DFT results

HISS run on intact Hf–O bond near the amorphous HfO2/amorphous SiO2 interface, 2.1 Å into the amorphous HfO2 from interface 1, total charge 0, reaction: among the atoms of Hf-O + NH3, a step that breaks Hf-O, Hf-O, Hf-O, Hf-O, Hf-O, Hf-O, Hf-O and N-H and forms Hf-O, Hf-N, Hf-O and O-H (remark: one path at one site in one model; an end point may not be fully relaxed; not checked against measurements) finished: formation energy of the initial state from the neutral site and gas-phase NH3 = -0.20 eV, relative energy of the final state (zero: separated neutral site and NH3 gas molecule) = 2.38 eV
ωB97M-V//ωB97X-D3(BJ) run on the gas-phase ion-pair formation e⁻ + Co(CO)3(NO) → Co(CO)3⁺ + NO⁻ + e⁻ (remark: not checked against measurements; far from the other functionals; spin-contaminated) finished: thermodynamic threshold (T = 0 K) = 8.33 eV
optB88-vdW//rev-vdW-DF2 run on single-atom F adsorbate on the Mo(110) facet (remark: the same calculation in rev-vdW-DF2 missed its lab check on binding energies) finished: harmonic Gibbs free energy of adsorption at 10 Pa and 200 °C = -4.17 eV, harmonic Gibbs free energy of adsorption at 10 Pa and 300 °C = -3.96 eV, harmonic Gibbs free energy of adsorption at 10 Pa and 400 °C = -3.75 eV
rev-vdW-DF2//r2SCAN+rVV10 run on clean Ru(0001) surface, inhibitor layer of 1-hexyne (bound by BuCCH → C6H9* + ½ H2), 1.57 nm² supercell (remark: r2SCAN+rVV10 missed its lab check on layers' densities and losses) finished: saturation coverage, until sites run out or further molecules gain over 2.0 eV less than the first = 6.3 molecules per nm²